We ran HSE06 on Pt₂Co₅NiGe₄ in Fmm2, no. 42 (remark: doubtful: the cell isn't fully relaxed) and found that its ΔHf is -0.25 eV per atom.